DFT results

When zirconium disulfide (ZrS2) (Fm-3m) is calculated with PET-OMat-S (machine-learned potential), the volume is 20.5 Å3/atom.
We ran HSE on NiSiGe (P4/mmm) (2 + 2 superlattice) and found that its volume is 14.1 Å3/atom.
When Cu3FeSe2S2 (P-42m) ((2+2) SL) is calculated with HSE, the volume is 20.9 Å3/atom.
We ran optPBE-vdW on W2BC2 (Imm2) and found that its volume is 9.6 Å3/atom.